MACE-MPA-0 (machine-learned potential) gives ordered Mg₀.₇₅Cd₀.₂₅O [Pmmm] a formation energy from the elements of -2.34 eV atom⁻¹.
DFT-HSE06 gives PtRbCsH₂ [R3m] a formation energy from the elements of -0.38 eV atom⁻¹.
DFT (LDA) predicts that Tl₂SrO₂ [R-3m] has a formation energy from the elements of -1.69 eV atom⁻¹.
MACE-MPA-0 (machine-learned potential) predicts that SrBi2Se6 [P-31m] has a formation energy from the elements of -0.47 eV atom⁻¹.
DFT-PBEsol gives ordered Hf₁.₅Ti₁.₅In [C222] a formation energy from the elements of -0.15 eV atom⁻¹.
DFT-r2SCAN gives AlNiRuZr [F-43m] a formation energy from the elements of -0.64 eV atom⁻¹.
MS-PBEl predicts that PdO₂F [C222₁] has a formation energy from the elements of -0.39 eV atom⁻¹.
DFT-HSE06 predicts that ordered Sc₀.₆₂₅Ga₀.₃₇₅N [Pmmm] has a formation energy from the elements of -1.28 eV atom⁻¹.
optPBE-vdW predicts that CaInSCl [R3m] has a formation energy from the elements of -1.74 eV atom⁻¹.
r²SCAN+D3(BJ)-ATM+SOC gives CsRb5Au4I2 [C2] a formation energy from the elements of -0.73 eV atom⁻¹.
DFT-r2SCAN predicts that Zn₃MgCd₂Te₆ [P1] has a formation energy from the elements of -0.64 eV atom⁻¹.
DFT-HSE06 gives Sn₂NiPd [P4/mmm] (remark: doubtful: it includes the strain energy of another functional's geometry) a formation energy from the elements of -0.25 eV atom⁻¹.
PET-OMat-S (machine-learned potential) gives Au₂Pd₃Sr [P6/mmm] a formation energy from the elements of -0.50 eV atom⁻¹.
optB88-vdW predicts that Sb₂GeO₅ [Cmc2₁] (remark: doubtful: it includes the strain energy of another functional's geometry) has a formation energy from the elements of -1.58 eV atom⁻¹.
r²SCAN+rVV10 predicts that PbMgGeO₄ [Pmc2₁] has a formation energy from the elements of -1.48 eV atom⁻¹.
rev-vdW-DF2 gives MgSiO₃ (magnesium metasilicate) [Pmma] a formation energy from the elements of -2.92 eV atom⁻¹. Experiment gives MgSiO3 (phase not stated) a formation enthalpy of -370.2 kcal/mol (298 K).
r²SCAN+SOC gives SnLaCd [P6₃/mmc] a formation energy from the elements of -0.66 eV atom⁻¹.
DFT-HSE06 gives Co₄RhTa [F-43m] a formation energy from the elements of -0.24 eV atom⁻¹.
DFT-HSE06 gives HgSn₂Pb₂S₅ [Cm] a formation energy from the elements of -0.38 eV atom⁻¹.
DFT-HSE06 gives BeSiBiSb [Cc] a formation energy from the elements of 0.14 eV atom⁻¹.
DFT-r2SCAN predicts that PbAl₄Co₅ [P4/mmm] has a formation energy from the elements of -0.20 eV atom⁻¹.
DFT-PBEsol predicts that MgCs₂SiS₄ [I-42m] has a formation energy from the elements of -1.17 eV atom⁻¹.
DFT-HSE06 predicts that Sc4TeSe5 [C2] has a formation energy from the elements of -1.82 eV atom⁻¹.
DFT-r2SCAN predicts that WMo2Ta [P4/mmm] has a formation energy from the elements of -0.14 eV atom⁻¹.
rMS-RPBEl gives ordered Cd₀.₂₅Hg₀.₅Zn₀.₂₅S [Cm] (remark: doubtful: it includes the strain energy of another functional's geometry) a formation energy from the elements of -0.32 eV atom⁻¹.
DFT-r2SCAN predicts that ZnCd3Sb8 [P1] has a formation energy from the elements of -0.07 eV atom⁻¹.
BEEF-vdW predicts that ordered CuInTe₀.₅S₁.₅ [C2] has a formation energy from the elements of -0.45 eV atom⁻¹.
PET-OMAD-S (machine-learned potential) predicts that Cu₂GeS₂Se [Imm2] has a formation energy from the elements of -0.33 eV atom⁻¹.
DFT-PBEsol predicts that SrCa₂Br₆ [P-62m] has a formation energy from the elements of -2.16 eV atom⁻¹.
r²SCAN+D3(BJ)-ATM+SOC gives La₂CSe [P6₃/mmc] a formation energy from the elements of -1.24 eV atom⁻¹.
TM predicts that SrRh2Sn2 [I4/mmm] has a formation energy from the elements of -0.64 eV atom⁻¹.
PET-OMat-S (machine-learned potential) gives AlGa₂Pd₂ [P-3m1] a formation energy from the elements of -0.61 eV atom⁻¹.